{"formula": "conversion of adsorbed CH2CO and adsorbed oxygen into adsorbed CHCO and adsorbed OH on Mo(110)", "xc": "harmonic transition-state theory on optB88-vdW//rev-vdW-DF2", "remark": "the same calculation in rev-vdW-DF2 missed its lab check on barriers", "log10 k_fwd (s⁻¹ per site, unit coverages) at 200 °C": -2.2, "log10 k_fwd (s⁻¹ per site, unit coverages) at 300 °C": 0.6, "log10 k_fwd (s⁻¹ per site, unit coverages) at 400 °C": 2.5, "log10 of the reverse rate coefficient in s⁻¹ per surface site at 300 °C, for unit coverages of the reacting species": 5.8}
{"formula": "CH3 loss from Si(CH3)(OC(CH3)(CHC(CH3)(O)))* on Ru(0001) to give SiOC(CH3)(CHC(CH3)(O))* and CH3*", "xc": "harmonic transition-state theory on optB88-vdW//rev-vdW-DF2", "remark": "the same calculation in rev-vdW-DF2 missed its lab check on barriers", "log₁₀ of the forward rate constant kf (s⁻¹) at 200 °C": -2.5, "log₁₀ of the forward rate constant kf (s⁻¹) at 300 °C": 0.2, "log₁₀ of the forward rate constant kf (s⁻¹) at 400 °C": 2.1, "log10 of the reverse rate coefficient in s⁻¹ per surface site at 300 °C, for unit coverages of the reacting species": 4.2}